Computed values

At the r²SCAN+rVV10 level, a 4-layer stack of WS2 in AbA CaC AcA CaC stacking (sites lettered from the bottom, anions in capitals) shows a van der Waals gap between the facing atomic planes of layers 1 and 2 from the bottom of 3.128 angstrom, a van der Waals gap between the facing atomic planes of layers 2 and 3 from the bottom of 3.127 angstrom and a van der Waals gap between the facing atomic planes of layers 3 and 4 from the bottom of 3.135 angstrom.
According to optB86b-vdW, a 5-layer stack of MoS2 in AbA BcB CaC BcB CaC stacking (sites lettered from the bottom, anions in capitals) (remark: not checked against measurements) has a van der Waals gap between the facing atomic planes of layers 1 and 2 from the bottom of 3.033 angstrom, a van der Waals gap between the facing atomic planes of layers 2 and 3 from the bottom of 3.032 angstrom, a van der Waals gap between the facing atomic planes of layers 3 and 4 from the bottom of 3.033 angstrom and a van der Waals gap between the facing atomic planes of layers 4 and 5 from the bottom of 3.035 angstrom.
According to rev-vdW-DF2, 4-layer WSe₂ with AbA BaB AcA CaC stacking (sites lettered from the bottom, anions in capitals) (remark: not checked against measurements) has a van der Waals gap between the facing atomic planes of layers 1 and 2 from the bottom of 3.176 angstrom, a van der Waals gap between the facing atomic planes of layers 2 and 3 from the bottom of 3.185 angstrom and a van der Waals gap between the facing atomic planes of layers 3 and 4 from the bottom of 3.175 angstrom.